r2SCAN gives BiEu₃Pb₄O₁₄ (space group R-3m, #166) a nearest-neighbour Pb–O distance of 2.16 Å, a nearest-neighbour Eu–O distance of 2.33 Å and a nearest-neighbour Bi–O distance of 2.38 Å.